{"formula": "Ti5Co4Ag", "sg": "P4/mmm", "case": "+0.5% uniaxial strain along [110]", "xc": "DFT (r2SCAN)", "remark": "doubtful", "magnetic moment [μB per atom]": 0.46}